We ran WC on CaAlLaAg (P4mm) (remark: doubtful: it includes the strain energy of another functional's geometry) and found that its E$_f$ is -0.27 eV atom⁻¹.

We ran r2SCAN0 on Mg$_2$BaAs$_2$ (I4/mmm) and found that its computed direct band gap is 2.610 eV.

We ran Stillinger-Weber (force field) on Zn$_3$Cd$_2$S$_2$Se$_3$ (Imm2) (under biaxial strain of +1.5% in the (001) plane, other dimensions fixed) and found that its E$_{strain}$ is 5.007 meV/atom and its average in-plane stress (tensile positive) is 2.236 GPa.

We ran MS1 on AgCsO$_2$ (C2/c) and found that its E$_f$ is -0.80 eV atom⁻¹.

We ran LDA on SiS2 (P3221) and found that its lowest zone-center optical phonon frequency (negative if imaginary) is 60.88 cm^-1, its mean clamped-ion dielectric constant is 6.584, its n$_∞$ (orientational average) is 2.566 and its birefringence Δn (n$_e$ − n$_o$) is 0.181.

When La$_4$O$_4$TeS (Cmmm) is calculated with PBEsol, the E$_f$ is -3.07 eV atom⁻¹.

When Sc$_2$SSeH$_2$ (P$\bar{3}$m1) is calculated with MACE-MPA-0+D3(BJ) (machine-learned potential), the lowest zone-center optical phonon frequency (negative if imaginary) is 128.1 cm^-1.

When cubic SnRuMn$_2$ (F$\bar{4}$3m) is calculated with LDA (remark: doubtful), the E$_f$ is 0.11 eV atom⁻¹.

We ran PBEsol on AgPdN$_2$ (P6$_3$/mmc) (remark: doubtful) and found that its ρ(300 K) is 126.3 micro-ohm cm.

When Cd$_3$MgTe$_4$ (Amm2) is calculated with PBEsol, the highest zone-center phonon frequency of the computed cell is 249.9 cm^-1.

When zirconium ditelluride (P6$_3$mc) is calculated with rVV10+SOC, the electronic DOS in a window of about ±0.2 eV centered on the Fermi energy is 0.356 states/eV per atom.

When SnKSe$_3$ (P$\bar{1}$) is calculated with DD-r2SCANH, the computed band gap E$_g$ is 2.22 eV.